DFT results

r²SCAN gives Fe4Pd5Ag [P4/mmm] an avg. Bader vol. (Fe) of 11.1 Å^3, an avg. Bader vol. (Pd) of 16.4 Å^3 and an avg. Bader vol. (Ag) of 15.7 Å^3.
r²SCAN predicts that La2Zn2In3 [Cmcm] has an avg. Bader vol. (La) of 25.2 Å^3, an avg. Bader vol. (Zn) of 20.2 Å^3 and an avg. Bader vol. (In) of 29.6 Å^3.
r²SCAN predicts that orthorhombic PtPd6Sc2 [Fmmm, #69] has an avg. Bader vol. (Sc) of 9.8 Å^3, an avg. Bader vol. (Pd) of 17.3 Å^3 and an avg. Bader vol. (Pt) of 19.1 Å^3.
r2SCAN+rVV10 gives monoclinic CuP4Se3Cl [P21/c, #14] an avg. Bader vol. (Cu) of 13.8 Å^3, an avg. Bader vol. (P) of 20.3 Å^3, an avg. Bader vol. (Se) of 31.2 Å^3 and an avg. Bader vol. (Cl) of 27.4 Å^3.
r²SCAN predicts that La2Pt3InAl4 [P-4m2] has an avg. Bader vol. (La) of 21.8 Å^3, an avg. Bader vol. (Pt) of 33.2 Å^3, an avg. Bader vol. (In) of 24.6 Å^3 and an avg. Bader vol. (Al) of 9.0 Å^3.
r2SCAN+rVV10 predicts that monoclinic Th4GeAsTe2 [P2/m, #10] has an avg. Bader vol. (Th) of 25.1 Å^3, an avg. Bader vol. (Ge) of 30.3 Å^3, an avg. Bader vol. (As) of 29.9 Å^3 and an avg. Bader vol. (Te) of 37.8 Å^3.
r²SCAN predicts that monoclinic In2YLa6 [C2/m, #12] has an avg. Bader vol. (La) of 31.6 Å^3, an avg. Bader vol. (Y) of 25.3 Å^3 and an avg. Bader vol. (In) of 41.2 Å^3.
r²SCAN predicts that monoclinic Pd4CoFe [C2/m, #12] has an avg. Bader vol. (Fe) of 10.7 Å^3, an avg. Bader vol. (Co) of 11.2 Å^3 and an avg. Bader vol. (Pd) of 15.5 Å^3.
r²SCAN predicts that orthorhombic RhRu3Hf4 [Pmmm, #47] has an avg. Bader vol. (Hf) of 12.9 Å^3, an avg. Bader vol. (Ru) of 21.0 Å^3 and an avg. Bader vol. (Rh) of 20.8 Å^3.
r²SCAN predicts that rhombohedral Ir3La8 [R-3, #148] has an avg. Bader vol. (La) of 31.5 Å^3 and an avg. Bader vol. (Ir) of 37.5 Å^3.
r²SCAN predicts that monoclinic RuCo2Zr8 [C2/m, #12] has an avg. Bader vol. (Zr) of 17.8 Å^3, an avg. Bader vol. (Co) of 22.2 Å^3 and an avg. Bader vol. (Ru) of 29.7 Å^3.
r²SCAN predicts that monoclinic TaPr2KO6 [C2/m, #12] has an avg. Bader vol. (K) of 17.9 Å^3, an avg. Bader vol. (Pr) of 17.3 Å^3, an avg. Bader vol. (Ta) of 10.6 Å^3 and an avg. Bader vol. (O) of 15.3 Å^3.
r2SCAN+rVV10 gives monoclinic Ba2Sb2O2Se3 [C2/m, #12] an avg. Bader vol. (Ba) of 25.5 Å^3, an avg. Bader vol. (Sb) of 23.5 Å^3, an avg. Bader vol. (O) of 15.1 Å^3 and an avg. Bader vol. (Se) of 34.3 Å^3.
r2SCAN+rVV10 predicts that orthorhombic MgK2S2 [Ibam, #72] has an avg. Bader vol. (K) of 22.6 Å^3, an avg. Bader vol. (Mg) of 6.0 Å^3 and an avg. Bader vol. (S) of 42.2 Å^3.
r²SCAN gives cubic ZnCuYLa [F-43m, #216] an avg. Bader vol. (La) of 24.0 Å^3, an avg. Bader vol. (Y) of 18.2 Å^3, an avg. Bader vol. (Cu) of 25.8 Å^3 and an avg. Bader vol. (Zn) of 26.7 Å^3.
r2SCAN+rVV10 gives TeOF2 [P21] an avg. Bader vol. (Te) of 15.9 Å^3, an avg. Bader vol. (O) of 14.0 Å^3 and an avg. Bader vol. (F) of 14.3 Å^3.
r²SCAN predicts that SrCa2Ni [C2/m] has an avg. Bader vol. (Sr) of 42.6 Å^3, an avg. Bader vol. (Ca) of 23.1 Å^3 and an avg. Bader vol. (Ni) of 42.0 Å^3.
r2SCAN+U predicts that hexagonal FeMn3O8 [P63mc, #186] has an avg. Bader vol. (Mn) of 6.7 Å^3, an avg. Bader vol. (Fe) of 7.1 Å^3 and an avg. Bader vol. (O) of 12.0 Å^3.
r²SCAN gives tetragonal In5Ba2Ge3 [P-4m2, #115] an avg. Bader vol. (Ba) of 28.9 Å^3, an avg. Bader vol. (In) of 28.5 Å^3 and an avg. Bader vol. (Ge) of 26.0 Å^3.
r2SCAN+rVV10 predicts that triclinic C8H18I4Si2 [P-1, #2] has an avg. Bader vol. (Si) of 11.2 Å^3, an avg. Bader vol. (C) of 9.5 Å^3, an avg. Bader vol. (H) of 7.2 Å^3 and an avg. Bader vol. (I) of 50.5 Å^3.
r2SCAN+U+rVV10 gives monoclinic SnMnTlBr5 [C2/c, #15] an avg. Bader vol. (Tl) of 34.0 Å^3, an avg. Bader vol. (Mn) of 15.3 Å^3, an avg. Bader vol. (Sn) of 23.7 Å^3 and an avg. Bader vol. (Br) of 40.5 Å^3.
r²SCAN predicts that monoclinic In3ZnMg2 [Cm, #8] has an avg. Bader vol. (Mg) of 8.3 Å^3, an avg. Bader vol. (Zn) of 23.7 Å^3 and an avg. Bader vol. (In) of 31.2 Å^3.
r²SCAN predicts that orthorhombic cobalt hydrogencyanamide [Pnnm, #58] has an avg. Bader vol. (Co) of 9.4 Å^3, an avg. Bader vol. (C) of 7.0 Å^3, an avg. Bader vol. (N) of 15.6 Å^3 and an avg. Bader vol. (H) of 3.4 Å^3.
r²SCAN gives Ca5Pt2Bi [I4/mcm] an avg. Bader vol. (Ca) of 16.4 Å^3, an avg. Bader vol. (Pt) of 40.9 Å^3 and an avg. Bader vol. (Bi) of 61.3 Å^3.